Simulation summary

[r2SCAN+rVV10] Sr3NiO4 (space group I4/mmm): theoretical density = 5.49 g cm⁻³, formation energy ΔEcp relative to the most competing phases = 138 meV atom⁻¹, crystal binding energy relative to isolated atoms = 5.23 eV/atom
[r2SCAN] Sc5Tl2O2 (space group P4/mmm): net magnetic moment μ = 0.0 μB per atom
[r2SCAN+rVV10] orthorhombic F2MoO2 (space group Fmm2, No. 42): incompressibility = 41 GPa
[HSE06] tetragonal CuGaSnTe4 (copper gallium tin telluride) (space group I-4, No. 82): cell volume per atom = 32 Å³/atom
[strained cells' stresses (r2SCAN)] orthorhombic GeSbTe4Y (space group Pnma, No. 62), temperature: 900, bands: hse06, carriers: holes, doping: 19: longitudinal elastic modulus (AMSET input) = 34 GPa
[r2SCAN+U] VO(SO4) (space group C2): formation enthalpy = -1.9 eV/atom [experimental value: VO(SO4) (phase not stated): formation enthalpy -1309 kJ/mol (298 K)]
[r2SCAN] CaPt3S4 (space group Pm-3n): cell volume per atom = 18 Å³/atom
[Boltzmann equation in the hybrid HSE06] orthorhombic MgO8Sb2Zr (space group Immm, No. 71), temperature: 300, grain: 20: HSE06-BTE ⟨κl⟩ at 300 K = 21.70 W m⁻¹ K⁻¹, lattice contribution to the thermal conductivity at 300 K, minimized over direction (Boltzmann equation, HSE06 hybrid functional) = 14.93 W m⁻¹ K⁻¹, highest-to-lowest directional ratio of lattice thermal conductivity κl at 300 K obtained by solving the BTE with HSE06 = 1.78, average phonon linewidth as a percentage of frequency at 300 K from a BTE calculation at the HSE06 level = 1.10 %, off-diagonal share of the lattice thermal conductivity at 300 K in an HSE06 BTE calculation = 1.51 %, isotropically averaged κph for 20 nm grains at 300 K at the HSE06 level = 6.6 W m⁻¹ K⁻¹
[r2SCAN] orthorhombic ReN3 (rhenium nitride) (space group Pmmn, No. 59), (001) slab: surface energy γ = 0.1 J m-2
[r2SCAN] triclinic As2CuGaGeP2Si (space group P1, No. 1), (110) slab (remark: may be polar): surface energy γ = 0.9 J m-2
[r2SCAN] YPt2B2C (space group I4/mmm): cell volume per atom = 13 Å³/atom
[rev-vdW-DF2] cubic WFeGe (tungsten iron germanide) (space group F-43m, No. 216): net magnetic moment μ = 0.0 μB per atom
[r2SCAN] monoclinic Be2CoGaLu2O8 (space group P21/c, No. 14): incompressibility = 195 GPa
[r2SCAN] orthorhombic Cu3TiTa3O11 (copper titanium tantalum oxide) (space group C2221, No. 20): cell volume per atom = 12 Å³/atom
[r2SCAN] tetragonal HfTiO4 (hafnium titanium oxide) (space group I-4m2, No. 119): cell volume per atom = 13 Å³/atom
[r2SCAN+rVV10] B1 BaTe: theoretical bandgap = 1.9 eV
[r2SCAN] trigonal KCu3S2 (potassium copper sulfide) (space group P-3m1, No. 164): r2SCAN-calculated ε_inf = 5.61
[HSE06+D3] monoclinic Mg2CdCl6 (magnesium cadmium chloride) (space group C2/m, No. 12): net magnetic moment μ = 0.0 μB per atom
[phonons at Γ and the response to a field (r2SCAN+rVV10)] tetragonal Mg5Bi2Sb8 (magnesium bismuth antimonide) (space group I4122, No. 98), temperature: 900, bands: hse06, carriers: electrons, doping: 19: AMSET input static dielectric constant ε0 = 19.6, effective energy of the polar optical phonons = 16 meV
[G0W0 with spin-orbit coupling] orthorhombic K2ReN3 (potassium rhenium nitride) (space group Cmcm, No. 63): theoretical bandgap = 1.8 eV
[Boltzmann equation in r2SCAN+rVV10] trigonal PtGaSe3 (platinum gallium selenide) (space group P-3m1, No. 164), temperature: 300: average lattice thermal conductivity at 300 K (r2SCAN+rVV10) = 23.4 W m⁻¹ K⁻¹, smallest principal value of the lattice thermal conductivity tensor at 300 K from the Boltzmann transport equation with r²SCAN = 0.77 W m⁻¹ K⁻¹, lattice thermal conductivity anisotropy ratio κ_max/κ_min at 300 K (BTE, r2SCAN) = 45.06, average relative linewidth ⟨Γ/ω⟩ at 300 K from the r2SCAN phonon Boltzmann equation = 0.49 %, relative coherence contribution to the lattice thermal conductivity at 300 K (BTE, r2SCAN) = 0.36 %
[r2SCAN] orthorhombic K3WN3 (potassium tungsten nitride) (space group Cmcm, No. 63): cell volume per atom = 20 Å³/atom
[HSE06] cubic NaSrHgBi intermetallic (space group F-43m, No. 216): theoretical minimum direct energy gap = 0.61 eV
[r2SCAN] monoclinic PtAl4 intermetallic (space group C2/m, No. 12): theoretical density = 5.99 g cm⁻³, crystal binding energy relative to isolated atoms = 4.52 eV/atom, density of states at the Fermi level = 0.077 per eV per atom
[r2SCAN] tetragonal Al2BeN4Si (space group I-42m, No. 121), (110) slab: surface energy γ = 2.5 J m-2
[r2SCAN+U, quasi-harmonic to first order] triclinic Li5Cr2V5O12 (lithium chromium vanadium oxide) (space group P1, No. 1): αV/3 (300 K, r2SCAN+U) = 10.2 ppm/°C, mean linear thermal expansion coefficient from 300 to 1000 K calculated with r2SCAN+U = 12.4 ppm/°C, average Grüneisen parameter at 300 K (r2SCAN+U) = 1.29, isochoric thermal pressure coefficient γV at 300 K from r2SCAN with a Hubbard U correction = 4.46 MPa/K
[r2SCAN] trigonal CaBi6S4 (calcium bismuth sulfide) (space group P-3m1, No. 164): net magnetic moment μ = 0.0 μB per atom
[r2SCAN] ZnGe(BO3)2 (space group R-3): r2SCAN-calculated ε_inf = 3.47
[r2SCAN] Rb3Zn4As4Br (space group P4/mmm), (103) surface: surface energy γ = 0.4 J m-2
[r2SCAN+U] triclinic NiCr2O7 (nickel chromium oxide) (space group P-1, No. 2), (1-10) slab: surface energy γ = 0.3 J m-2
[r2SCAN] orthorhombic MgZnO2 (magnesium zinc oxide) (space group Pna21, No. 33): shear modulus = 46 GPa, modulus of elasticity in tension = 124 GPa
[HSE06] orthorhombic InGa3S4 (indium gallium sulfide) (space group Cmce, No. 64): theoretical minimum direct energy gap = 2.22 eV